Computed values

[rVV10] HfSnS4 (C2/c, No. 15), 2D slab, 2L: conduction-band effective mass = 0.51 mₑ
[mBEEF] InAl3P3As (Pm, No. 6): conduction-band effective mass = 0.43 mₑ
[r2SCAN+SOC] KPdH (Cmcm): conduction-band effective mass = 0.50 mₑ
[r²SCAN] Ge6SnSe8 (R-3, No. 148): conduction-band effective mass = 0.70 mₑ
[PBEsol] proustite Ag3AsS3: conduction-band effective mass = 0.45 mₑ
[r²SCAN] Pb8Se3Te5 (P2/m, No. 10): conduction-band effective mass = 0.16 mₑ
[r2SCAN-L] InGaAl4N2P4 (Cm, No. 8): conduction-band effective mass = 0.20 mₑ
[HISS] Hf2TiSnS8 (C2/m, No. 12): conduction-band effective mass = 0.54 mₑ
[r2SCAN+rVV10] Sb2SSe2 (R3m, No. 160): conduction-band effective mass = 0.21 mₑ
[r2SCAN+D3(BJ)] Ga8Te5SeS2 (Pm): conduction-band effective mass = 0.32 mₑ
[r2SCAN+D3(BJ)] In2S3 (Pbam), sheet, 2 layers: conduction-band effective mass = 0.27 mₑ
[vdW-DF-cx] Pb6S2TeSe3 (Cm, No. 8) (remark: doubtful): conduction-band effective mass = 0.11 mₑ
[PBEsol] Ca3V2O8 (C2/m, No. 12): conduction-band effective mass = 1.92 mₑ
[r²SCAN] SrCa5O6 (C2/m) (remark: doubtful): conduction-band effective mass = 0.56 mₑ
[PBEsol] SrScAgSe3 (Cmcm, No. 63): conduction-band effective mass = 0.72 mₑ
[r²SCAN] Cs2Rb4Au6Sb3As (Pm, No. 6): conduction-band effective mass = 0.28 mₑ